First-principles data

When a substitutional zinc dopant in c-Si (charge -1, spin 1/2, about Cs symmetry, nucleus: Si with 3 Si at 2.33 to 2.36 Å and 1 Zn at 2.36 Å, 3.87 Å from the atom with the most spin, mean of 2 alike) is calculated with HSE06 hybrid DFT (remark: the isotropic part lacks core polarization), the principal ²⁹Si hyperfine value (smallest in size) is -8.16 MHz, the principal ²⁹Si hyperfine value (middle in size) is -8.78 MHz and the principal ²⁹Si hyperfine value (largest in size) is -23.4 MHz.